With r2SCAN+rVV10 with HSE06 band edges + a polaron self-interaction correction, we obtain for arsenic-site palladium in monoclinic diarsenic triselenide (C2/m) (on the 4i site with 3 Se neighbours at a mean 2.47 Å) (remark: less sure for a partly filled d or f shell; may be too deep; a charge may not be stable; this method missed its lab check) a (-1/-2) double acceptor level above the valence band of 0.55 eV, a (-1/-2) double acceptor level below the conduction band of 0.51 eV, a (-2/-3) triple acceptor level above the valence band of 0.64 eV and a (-2/-3) triple acceptor level below the conduction band of 0.42 eV. With HSE, we obtain for interstitial C next to interstitial N in diamond cubic Si (Fd-3m) (net spin 1 μB at charge 0 and 0 μB at charge -1) a (0/-1) acceptor level above the valence band of 0.86 eV and a (0/-1) acceptor level below the conduction band of 0.28 eV. With r2SCAN with HSE06 band edges, we obtain for interstitial Pd in Dy2O3 (Ia-3) (remark: a lower state may be missing; less sure for a partly filled d or f shell; an unsure finite-size correction; the host's gap may be too narrow) a (+4/+3) transition level above the valence band of 0.80 eV, a (+4/+3) transition level below the conduction band of 4.66 eV, a (+3/+2) triple donor level above the valence band of 1.22 eV and a (+3/+2) triple donor level below the conduction band of 4.23 eV. Calculations on molybdenum at an interstitial site in rutile titanium(IV) oxide (P42/mnm) with r2SCAN with HSE06 band edges (remark: a lower state may be missing; less sure for a partly filled d or f shell; the host's gap is unsure) yield a (+2/+1) double donor level above the valence band of 2.68 eV, a (+2/+1) double donor level below the conduction band of 0.70 eV, a (+1/0) donor level above the valence band of 2.93 eV and a (+1/0) donor level below the conduction band of 0.45 eV. Calculations on Sc on Hf's site next to a vacancy of O in HfO2 (Pca21) (in its lowest form at each charge) with r²SCAN (remark: not checked against measurements) yield a (+1/0) donor level above the valence band of 3.26 eV, a d(ET − EV)/dp, +1/0 level of -6 meV/GPa and a ∂(E_CBM − ε(+1/0))/∂P of 17 meV/GPa. Calculations on Mg on Ga's site next to Zn on Ga's site in wurtzite GaN (P63mc) (net spin 2 μB at charge 0 and 1 μB at charge -1) with HISS (remark: this method missed its lab check) yield a (0/-1) acceptor level above the valence band of 0.39 eV and a (0/-1) acceptor level below the conduction band of 3.67 eV. With DD-r2SCAN, we obtain for a vacancy of Al next to a vacancy of N in wurtzite AlN (P63mc) (net spin 1 μB at charge +3 and 0 μB at charge +2, in a metastable form at charge +2) (remark: the spin is unsure; may be a broken-symmetry spin state) a (+3/+2) triple donor level above the valence band of 1.04 eV and a (+3/+2) triple donor level below the conduction band of 5.61 eV. With HSE, we obtain for the phosphorus–nitrogen complex (P_Si–N_O) in zircon-type hafnium(IV) silicate (in its lowest form at each charge) (remark: not checked against measurements) a (0/-2) transition level above the valence band of 6.21 eV, a d(ET − EV)/dp, 0/-2 level of 28 meV/GPa and a ∂(E_CBM − ε(0/-2))/∂P of -3 meV/GPa. Calculations on the silicon–calcium complex (Si_Y–Ca_Y) in cubic yttrium sesquioxide (in its lowest form at each charge) with r²SCAN (remark: its two charges lie on unlike sites or axes; not checked against measurements) yield a (+1/0) donor level above the valence band of 0.36 eV, a d(ET − EV)/dp, +1/0 level of -9 meV/GPa and a ∂(E_CBM − ε(+1/0))/∂P of 36 meV/GPa. With HSE, we obtain for boron-site scandium in zinc-blende boron monophosphide (F-43m) (remark: not converged with the cell's size; less sure for a partly filled d or f shell; a charge may not be stable) a (+2/+1) double donor level above the valence band of 0.25 eV and a (+2/+1) double donor level below the conduction band of 1.71 eV. Calculations on boron-site vanadium in monoclinic Al7BN8 (Cm) (an ordered alloy) with HSE (remark: less sure for a partly filled d or f shell; the host's gap may be too narrow; this method missed its lab check) yield a (+2/+1) double donor level above the valence band of 1.06 eV, a (+2/+1) double donor level below the conduction band of 3.99 eV, a (+1/0) donor level above the valence band of 1.88 eV, a (+1/0) donor level below the conduction band of 3.17 eV, a (0/-1) acceptor level above the valence band of 4.00 eV and a (0/-1) acceptor level below the conduction band of 1.04 eV. Calculations on platinum at an interstitial site in rhombohedral barium metatitanate with HSE (remark: a lower state may be missing; spin-orbit coupling matters here, and is left out; less sure for a partly filled d or f shell; the host's gap is unsure; this method missed its lab check) yield a (+4/+3) transition level above the valence band of 0.55 eV, a (+4/+3) transition level below the conduction band of 3.61 eV, a (+3/+2) triple donor level above the valence band of 0.97 eV, a (+3/+2) triple donor level below the conduction band of 3.19 eV, a (+2/+1) double donor level above the valence band of 3.59 eV and a (+2/+1) double donor level below the conduction band of 0.57 eV. With HSE, we obtain for tantalum-site silver in anosovite-type tritantalum pentanitride (on the 8f site with 6 N neighbours at a mean 2.09 Å) (remark: less sure for a partly filled d or f shell) a (+2/-3) transition level above the valence band of 1.46 eV, a (+2/-3) transition level below the conduction band of 0.81 eV, a (-3/-4) transition level above the valence band of 1.70 eV and a (-3/-4) transition level below the conduction band of 0.57 eV. With r²SCAN, we obtain for the phosphorus–magnesium complex (P_Si–Mg_Si) in quartz (silicon(IV) oxide) (P3221) (net spin 1 μB at charge +2 and 0 μB at charge +1) (remark: it has rearranged away from the named sites; the spin is unsure; one charge would lose its carrier to a band; this method missed its lab check) a (+2/+1) double donor level above the valence band of -0.14 eV and a (+2/+1) double donor level below the conduction band of 6.75 eV. Calculations on manganese at an interstitial site in zinc-blende aluminum monophosphide (F-43m) with HSE (remark: a lower state may be missing; less sure for a partly filled d or f shell; this method missed its lab check) yield a (+2/+1) double donor level above the valence band of 1.51 eV, a (+2/+1) double donor level below the conduction band of 0.77 eV, a (+1/0) donor level above the valence band of 2.13 eV and a (+1/0) donor level below the conduction band of 0.16 eV. Calculations on Sn_i in amorphous HfO2 (mean over cells' lowest sites) with r²SCAN (remark: not checked against measurements; a learned potential made the glass; an electronic state is unsure) yield a (+2/+1) double donor level above the valence band of 3.10 eV and a (+1/0) donor level above the valence band of 3.12 eV.